[DFT (PBE)] Mo2ZrN3 (space group P-3m1), +1% biaxial strain in the (0001) plane: strain normal to the (0001) plane = -0.701 %
[DFT (PBEsol)] Ru4GeSi3 (space group R3), +1.5% biaxial strain in the (0001) plane: strain normal to the (0001) plane = -0.926 %
[PBE+D3(BJ)] In2SeS (space group P-3m1), -4.5% biaxial strain in the (0001) plane: strain normal to the (0001) plane = 2.807 %
[DFT (PBEsol)] Ni2RuSi6 (space group P-3m1), +1.6% biaxial strain in the (0001) plane: strain normal to the (0001) plane = -1.082 %
[DFT (PBE)] ZnKP (space group P6_3/mmc), -1% biaxial strain in the (0001) plane: strain normal to the (0001) plane = 0.461 %
[DFT (PBE)] In2Sc2YN5 (space group R-3m), -0.5% biaxial strain in the (0001) plane: strain normal to the (0001) plane = 0.265 %
[DFT (PBEsol)] Cd5SeTe4 (space group R3m), -1.2% biaxial strain in the (0001) plane: strain normal to the (0001) plane = 1.040 %
[DFT (PBEsol)] Ga3N2P (space group P3m1), -2% biaxial strain in the (0001) plane: strain normal to the (0001) plane = 1.097 %
[DFT (PBEsol)] MnInO3 (space group P6_3/mmc), -0.8% biaxial strain in the (0001) plane (remark: not the ground state): strain normal to the (0001) plane = 0.720 %
[DFT (r2SCAN)] Nb5N6 (space group P6_3/mcm), +3% biaxial strain in the (0001) plane: strain normal to the (0001) plane = -1.772 %
[DFT (LDA)] AlZnScO4 (space group R3m), +0.75% biaxial strain in the (0001) plane: strain normal to the (0001) plane = -0.652 %
[DFT (PBE)] Be3La2P4 (space group P-6m2), -0.75% biaxial strain in the (0001) plane: strain normal to the (0001) plane = 0.367 %
[PBE+D3(BJ)] GaBNP (space group P-6m2), -1.2% biaxial strain in the (0001) plane: strain normal to the (0001) plane = -0.001 %
[rev-vdW-DF2] Si3H (space group P-3m1), -2% biaxial strain in the (0001) plane: strain normal to the (0001) plane = 1.327 %
[PBE+D3(BJ)] W4S7Se (space group P3m1), +1.6% biaxial strain in the (0001) plane: strain normal to the (0001) plane = -0.514 %
[PBE+D3(BJ)] WTaS2Se2 (space group P3m1), -2.4% biaxial strain in the (0001) plane: strain normal to the (0001) plane = 0.687 %
[DFT (PBEsol)] Al3Cu3Co (space group R3m), +1.2% biaxial strain in the (0001) plane: strain normal to the (0001) plane = -0.657 %
[DFT (PBE)] Cd3S2Se (space group P3m1), -2% biaxial strain in the (0001) plane: strain normal to the (0001) plane = 1.688 %
[PBE+D3(BJ)] Pt4S3Se5 (space group P3m1), -0.8% biaxial strain in the (0001) plane: strain normal to the (0001) plane = 1.210 %
[DFT (PBE)] AlGa2P2As (space group P3m1), -3.6% biaxial strain in the (0001) plane: strain normal to the (0001) plane = 1.705 %
[PBE+D3(BJ)] Mo2V2S7Te (space group P3m1), +2% biaxial strain in the (0001) plane: strain normal to the (0001) plane = -1.264 %
[DFT (PBEsol)] ZrHfAl4C5 (space group R3m), -1% biaxial strain in the (0001) plane: strain normal to the (0001) plane = 0.449 %
[PBE+D3(BJ)] Mo2Se3Te (space group P3m1), -2% biaxial strain in the (0001) plane: strain normal to the (0001) plane = 0.866 %
[DFT (PBEsol)] SnTi2MnO6 (space group R3), -1% biaxial strain in the (0001) plane: strain normal to the (0001) plane = 0.979 %